Computed values

CuAl [C2/m, #12], Ni-on-Cu substitution (Ni_Cu), Cu site, Wyckoff position 4i, nearest neighbor Al at 2.38 Å, β = 125°
functional: LAK + defect scattering theory
remark: not checked against measurements
average residual resistivity per at.% over crystal directions, dilute limit: 0.975 μΩ cm per at.%

CoSi2 [Fm-3m, #225], Ga-on-Si substitution (Ga_Si)
functional: r²SCAN + defect scattering theory
remark: not checked against measurements
residual resistivity per atomic percent in the dilute limit: 1.47 μΩ cm per at.%